According to r²SCAN, Mg2Ir2Zn3 (C2/m, monoclinic) has a unscreened plasma energy of free electrons of 4.97 eV, a least unscreened plasma energy over polarisations of 3.96 eV, a lowest plasmon of 15.85 eV, a plasmonic quality −ε1/ε2 at 633 nm of 0.48, a sunlight absorbed by an opaque piece of 36 % and a daylight through a 10 nm film of 28 %.
According to r²SCAN, HfNb2Mn (Immm, orthorhombic) has a unscreened plasma energy of free electrons of 5.10 eV, a least unscreened plasma energy over polarisations of 4.40 eV, a lowest plasmon of 13.14 eV, a sunlight absorbed by an opaque piece of 37 %, a daylight through a 10 nm film of 12 % and a width of hyperbolic range of 0.00 eV.
According to r²SCAN, CeNi2P2 (I4/mmm) has a unscreened plasma energy of free electrons of 2.66 eV, a least unscreened plasma energy over polarisations of 2.49 eV, a lowest plasmon of 16.88 eV, a plasmonic quality −ε1/ε2 at 633 nm of 0.19, a sunlight absorbed by an opaque piece of 46 % and a daylight through a 10 nm film of 33 %.
According to r²SCAN, TiGaGe (Cmcm, orthorhombic) has a unscreened plasma energy of free electrons of 4.54 eV, a least unscreened plasma energy over polarisations of 3.88 eV, a lowest plasmon of 17.15 eV, a sunlight absorbed by an opaque piece of 45 %, a daylight through a 10 nm film of 18 % and a width of hyperbolic range of 0.00 eV.
At the r2SCAN+rVV10 level, Y8CP3Te4 (R-3m, rhombohedral) shows a unscreened plasma energy of free electrons of 3.19 eV, a least unscreened plasma energy over polarisations of 2.22 eV, a lowest plasmon of 16.21 eV, a sunlight absorbed by an opaque piece of 65 %, a daylight through a 10 nm film of 47 % and a width of hyperbolic range of 0.23 eV.
According to r²SCAN, rock salt YS has a unscreened plasma energy of free electrons of 6.89 eV, a lowest plasmon of 3.06 eV, a width of clear window above plasmon of 0.00 eV, a plasmonic quality −ε1/ε2 at 633 nm of 4.7, a sunlight absorbed by an opaque piece of 20 % and a daylight through a 10 nm film of 78 %.
According to r²SCAN, SrPdCd2 (Cmcm, orthorhombic) has a unscreened plasma energy of free electrons of 4.59 eV, a least unscreened plasma energy over polarisations of 3.60 eV, a plasmonic quality −ε1/ε2 at 633 nm of 0.90, a sunlight absorbed by an opaque piece of 33 %, a daylight through a 10 nm film of 40 % and a mean interband ε2 from 800 to 2500 nm of 35.
According to r²SCAN, HfZn3 (Cmcm) has a unscreened plasma energy of free electrons of 4.75 eV, a least unscreened plasma energy over polarisations of 3.97 eV, a lowest plasmon of 14.34 eV, a plasmonic quality −ε1/ε2 at 633 nm of 0.02, a sunlight absorbed by an opaque piece of 43 % and a daylight through a 10 nm film of 24 %.
At the r2SCAN+U level, NaNi(CO3)2 (R-3, rhombohedral) shows a unscreened plasma energy of free electrons of 1.57 eV, a least unscreened plasma energy over polarisations of 0.12 eV, a lowest plasmon of 1.06 eV, a width of clear window above plasmon of 0.00 eV, a sunlight absorbed by an opaque piece of 86 % and a daylight through a 10 nm film of 90 %.
At the r²SCAN level, Fe4Co (Fmmm, orthorhombic) shows a unscreened plasma energy of free electrons of 6.42 eV, a least unscreened plasma energy over polarisations of 6.24 eV, a lowest plasmon of 7.07 eV, a plasmonic quality −ε1/ε2 at 633 nm of 0.15, a sunlight absorbed by an opaque piece of 37 % and a daylight through a 10 nm film of 25 %.
According to r²SCAN, V6IrSi (Pm-3, cubic) has a unscreened plasma energy of free electrons of 3.12 eV, a lowest plasmon of 17.65 eV, a plasmonic quality −ε1/ε2 at 633 nm of 0.26, a sunlight absorbed by an opaque piece of 34 %, a daylight through a 10 nm film of 13 % and a mean interband ε2 from 800 to 2500 nm of 59.
At the r²SCAN level, ZrIr (Cmcm, orthorhombic) shows a unscreened plasma energy of free electrons of 4.65 eV, a least unscreened plasma energy over polarisations of 3.37 eV, a lowest plasmon of 15.37 eV, a sunlight absorbed by an opaque piece of 42 %, a daylight through a 10 nm film of 19 % and a width of hyperbolic range of 0.00 eV.